Simulation summary

In2Se, (001) film, about 9 Å thick, with Li for the outermost In / DFT-HSE06 / workfunction 2.52 eV
Cu1 Hf1 Rh1 Zn1 [No. 216], (110) surface, 6.6-Å-thick slab / DFT-r2SCAN / workfunction 4.27 eV
Ir1 Rh1 Si2 Zn4, (11-20) surface slab, around 8 angstroms thick, outermost iridium swapped out for platinum / DFT-HSE06 / workfunction 4.71 eV
Au1 Cu2 Pd2, (001) surface slab, ~9 Å thick ({110} of the parent tetragonal lattice), outermost Pd replaced by Pt / DFT-r2SCAN / workfunction 5.16 eV
In1 Pt1 Zn1 [No. 216], (110) surface, 8.7-Å-thick slab / DFT-r2SCAN / workfunction 4.35 eV
Ca2CuO3 [Immm], (100) surface, 8.1 Å film / DFT-PBEsol / workfunction 3.34 eV
Ca3Mg4Y2 [P-3m1], (0001) surface, 10.2 Å film / r2SCAN+SOC / workfunction 2.62 eV
L12 Pt3Sn, (111) surface, 9.3-Å-thick slab / mTASK / workfunction 4.89 eV
TiTe5 [Cmcm], sheet, 1 layer / MGGAC / workfunction 4.56 eV
Zr2Pt2GaBi [I-42d], (110) surface, 11.2 Å film / DFT-PBEsol / workfunction 3.99 eV
Ca1 Mg3 Zn1 [No. 11], (001) surface, 7.8-Å-thick slab / vdW-DF-cx / workfunction 2.27 eV
C3 Sc2 W2 [No. 12], (110) surface, 9.1-Å-thick slab / DFT-HSE06 / workfunction 2.79 eV
As2 La1 Mg2, (10-11) surface slab, thickness t ≈ 10 Å (ordered-cell indices) / HISS / workfunction 4.58 eV
Er1 Ge1 Ti1, (001) surface slab, around 8 angstroms thick, outermost erbium swapped out for lanthanum / DFT-PBEsol / workfunction 2.44 eV
titanium monotelluride [No. 62], (100) surface, 10.1-Å-thick slab / DFT-HSE06 / workfunction 4.64 eV
Ir2 Mo1, (001) surface slab, approximately 11 Å in thickness, {0001}-oriented in the parent hexagonal frame, nickel in place of the outermost iridium / DFT-HSE06 / workfunction 4.51 eV
La5AgIn4 [P4/mmm], (110) surface, 7.8 Å film / DFT-HSE06 / workfunction 3.08 eV
Ca4Mg [P-421c], (001) surface, 15.4 Å film / DFT-HSE06 / workfunction 2.80 eV
Hf1 Sb1 Ti2 [No. 63], (001) surface, 3.9-Å-thick slab / DFT-PBEsol / workfunction 4.03 eV
Hf2TaSe4Te2 [C2/m], sheet, 1 layer / rVV10 / workfunction 4.84 eV
Nb1 Pt1 Si1 [No. 62], (001) surface, 7.4-Å-thick slab / DFT-HSE06 / workfunction 4.50 eV
As1 Se5 Y6 [No. 12], (010) surface, 12.1-Å-thick slab / HSE12s / workfunction 2.66 eV
F6 Pd1 Rb1 [No. 166], (11-20) surface, 3.9-Å-thick slab / HSE03 / workfunction 9.79 eV
Mg1 Mo1 O6 Te1, vanadium atom occupying a molybdenum lattice site in a sheet, 1 out of 4 / DFT-r2SCAN / workfunction 8.06 eV